Simulation summary

Within r2SCAN meta-GGA, Ca₃BO₃As (P6₃/mmc, no. 194) is found to have a mass density of 3.12 g/cm^3, a decomposition energy (negative if stable) of -28 meV atom⁻¹ and a cohesive energy of the solid of 5.61 eV per atom.
Within r²SCAN+U, NiKAsO₄ (R-3, no. 148) is found to have a mass density of 3.81 g/cm^3 and a decomposition energy (negative if stable) of -35 meV atom⁻¹.
Within r2SCAN meta-GGA, Tl2Ti2O7 (C2/m) is found to have a mass density of 6.37 g/cm^3, a decomposition energy (negative if stable) of 61 meV atom⁻¹ and a cohesive energy of the solid of 5.16 eV per atom.
Within r2SCAN meta-GGA, ZrTa₂C₂ (zirconium tantalum carbide) (R-3m, no. 166) is found to have a mass density of 11.75 g/cm^3, a decomposition energy (negative if stable) of -9 meV atom⁻¹, a cohesive energy of the solid of 8.16 eV per atom and an electronic density of states at the Fermi level N(E_F) of 0.19 per eV per atom.
Y₂AsBr₂ (R-3m, no. 166) was studied in r2SCAN meta-GGA, where its mass density equals 4.73 g/cm^3, its decomposition energy (negative if stable) equals -69 meV atom⁻¹, its cohesive energy of the solid equals 4.73 eV per atom and its electronic density of states at the Fermi level N(E_F) equals 0.26 per eV per atom.
Within r2SCAN meta-GGA, TiVGaC (P63mc) is found to have a mass density of 5.96 g/cm^3, a decomposition energy (negative if stable) of -1 meV atom⁻¹, a cohesive energy of the solid of 5.67 eV per atom and an electronic density of states at the Fermi level N(E_F) of 0.37 per eV per atom.
KHfTe₂ (potassium hafnium telluride) (P-3m1, no. 164) (no spin) was studied in r²SCAN+rVV10, where its mass density equals 6.42 g/cm^3, its cohesive energy of the solid equals 4.20 eV per atom and its electronic density of states at the Fermi level N(E_F) equals 0.512 per eV per atom.
CsAgO (cesium silver oxide) (I4/mmm, no. 139) was studied in r2SCAN meta-GGA, where its mass density equals 5.23 g/cm^3, its decomposition energy (negative if stable) equals -71 meV atom⁻¹ and its cohesive energy of the solid equals 3.00 eV per atom. In the lab, CsAgO (KAgO type, I-4) shows a density of 5.26 g/cm³ (X-ray density).